Simulation summary

compound; symmetry; theory; lattice constant a [Å]
ScTaMo4; F-43m; GGA-PBE; 7.501